compound, space group, system, functional, bulk modulus [GPa], experiment
Li2AuSn, "F-43m, cubic", using the Li2AuGe cell parameters, PBEsol, 126, -
PtZnGe2, "P-3m1, trigonal", -, PET-OMAD-S (machine-learned potential), 85, -
MgAg2, Fd-3m, -, r2SCAN, 79, -
Cu5Co3, P-6m2, -, EAM (force field), 132, -
WV3As4, P-3m1, -, PET-MAD-S 1.6 (machine-learned potential), 161, -
simple cubic Bi, -, -, AM05, 51, Bi (R-3m): bulk modulus = 31.5 GPa (300 K)
Ti5Mo2C3N4, "Imm2, orthorhombic", -, PET-OMAD-S (machine-learned potential), 278, -
ZrTa3Si4, Pmm2, -, PET-OMAD-S (machine-learned potential), 164, -
half-Heusler TaFeSb, F-43m, -, PBE, 174, -
Pb2CdBr6, "P3m1, trigonal", -, LDA, 22, -
GaAl5N3As3, "P3m1, trigonal", using the GaAl5N3P3 cell parameters, PBEsol, 129, -
In6AlAs7, "I-4m2, tetragonal", -, PET-OMAD-S (machine-learned potential), 55, -